Computed values

| Compound | Symmetry | System | lab value | Functional | Remark | γ$_{surf}$ [J m-2] |
|---|---|---|---|---|---|---|
| (010) orthorhombic PbCsBr$_3$ surface | - | d$_{slab}$ = 4.5 Å | - | DFT-PBEsol | - | 0.13 |
| (11$\bar{2}$0) MoTiN$_2$ surface | P$\bar{6}$m2 | d$_{slab}$ = 5.7 Å | - | DFT-PBEsol | - | 2.47 |
| (001) MoFeSi$_2$ surface | P2$_1$ | d$_{slab}$ = 14.0 Å | - | DFT-PBE | doubtful: it includes the strain energy of another functional's geometry | 2.37 |
| (001) B1 CdO surface | - | d$_{slab}$ = 7.0 Å | CdO (Fm-3m): mean surface energy = 0.5 J/m² (rough surface enthalpy from heat of dissolution of powder, heat of solution calorimetry) | DFT-PBEsol | - | 0.68 |
| Pb3SSeTe | P3m1, #156 | (11-20)-oriented surface, 4.3 Å thick | - | PW91 | doubtful: it includes the strain energy of another functional's geometry | 0.18 |
| (110) Al$_2$CuTi surface | P4/mmm | d$_{slab}$ = 8.1 Å | - | rev-vdW-DF2 | doubtful: it includes the strain energy of another functional's geometry | 1.55 |
| (11$\bar{2}$0) Al$_2$NP surface | P3m1 | d$_{slab}$ = 3.5 Å | - | DFT-PBE | doubtful: it includes the strain energy of another functional's geometry | 0.36 |
| w-BN | P63mc | (11-20) surface, 6.4 Å film | - | DFT-PBE | - | 2.21 |
| (100) ordered Zr$_{0.5}$Ti$_{0.5}$O$_2$ surface | Pmma | d$_{slab}$ = 7.8 Å | - | rigid-ion Morse (force field) | - | 1.69 |
| (11$\bar{2}$0) Si$_2$CGe surface | P3m1 | d$_{slab}$ = 6.8 Å | - | DFT (LDA) | doubtful: it includes the strain energy of another functional's geometry | 0.56 |
| (010) PbCa$_2$O$_4$ surface | Pbam | d$_{slab}$ = 4.9 Å | - | MS2 | doubtful: it includes the strain energy of another functional's geometry | 1.20 |
| (100) ThCr2Si2-type Pd$_2$LaAs$_2$ surface | - | d$_{slab}$ = 10.6 Å | - | DFT-PBE | doubtful: it includes the strain energy of another functional's geometry | 0.97 |
| (11$\bar{2}$0) hexagonal MoP surface | - | d$_{slab}$ = 8.0 Å | - | DFT-PBEsol | - | 2.74 |
| (001) ordered Zr$_{0.2}$Ti$_{0.8}$N surface | I4/m | d$_{slab}$ = 8.6 Å | - | DFT-PBEsol | - | 1.48 |
| (001) rutile HfO$_2$ surface | P4$_2$/mnm | d$_{slab}$ = 6.4 Å | - | PET-OMat-S (machine-learned potential) | - | 1.52 |
| BaMoS4 | I41/a | (001) surface, 16.2 Å film | - | DFT-r2SCAN | - | 0.19 |
| (111) CaF2-type NiSi$_2$ surface | - | d$_{slab}$ = 15.6 Å | - | DFT-PBE | doubtful: it includes the strain energy of another functional's geometry | 0.99 |
| C40 TaSi2 | P6422 | (0001) surface, 11.0 Å film | - | SevenNet-0 (machine-learned potential) | - | 1.57 |
| (100) ordered SrHf$_{0.5}$Zr$_{0.5}$O$_3$ surface | I4/m | d$_{slab}$ = 8.7 Å | - | DFT-r2SCAN | doubtful: it includes the strain energy of another functional's geometry | 1.34 |
| (110) half-Heusler PtTiGe surface | F$\bar{4}$3m | d$_{slab}$ = 4.2 Å | - | DFT-PBE | - | 1.72 |
| (010) ordered Zr$_{0.5}$Ti$_{0.5}$Si$_2$ surface | Pmmn | d$_{slab}$ = 3.6 Å | - | DFT-PBEsol | doubtful: it includes the strain energy of another functional's geometry | 1.85 |
| (10$\bar{1}$0) AlNi surface | R$\bar{3}$m | d$_{slab}$ = 7.1 Å | - | DFT-PBE | - | 1.40 |
| (100) alpha-cristobalite SiO$_2$ surface | P4$_1$2$_1$2 | d$_{slab}$ = 7.4 Å | SiO2 (amorphous): mean surface energy = 0.259 J/m² (296 K, surface enthalpy, dried precipitated silica gel, heat of solution calorimetry) | DFT-PBE | - | 0.52 |
| (100) CaC2-type LuC$_2$ surface | I4/mmm | d$_{slab}$ = 8.8 Å | - | DFT-PBEsol | - | 1.47 |
| (110) rock-salt ScS surface | Fm$\bar{3}$m | d$_{slab}$ = 3.6 Å | - | DFT-r2SCAN | - | 1.11 |
| TaNb2CN2 | Imm2 | (010) surface, 8.8 Å film | - | DFT-PBE | - | 1.36 |
| (001) fcc Mg surface | - | d$_{slab}$ = 11.3 Å | Mg (P63/mmc): mean surface energy = 0.79 J/m² | DFT-PBEsol | doubtful: it includes the strain energy of another functional's geometry | 0.76 |
| In4AlP3Sb2 | R3m | (010) surface, 8.6 Å film | - | SevenNet-0 (machine-learned potential) | - | 0.40 |
| FeB-type TiSi | Pnma | (001) surface, 5.0 Å film | - | DFT-PBEsol | - | 2.65 |
| (010) Ag$_3$O$_4$ surface | P2$_1$/c | d$_{slab}$ = 13.8 Å | - | DFT-PBE | doubtful: it includes the strain energy of another functional's geometry | 0.87 |
| (11$\bar{2}$0) ordered Cd$_{0.25}$Zn$_{0.75}$O surface | P3m1 | d$_{slab}$ = 8.4 Å | - | r2SCAN+D3(BJ) | doubtful: it includes the strain energy of another functional's geometry | 1.07 |
| (001) PdSe$_2$ surface | Pa$\bar{3}$ | d$_{slab}$ = 6.2 Å | - | MACE-MPA-0 (machine-learned potential) | - | 0.17 |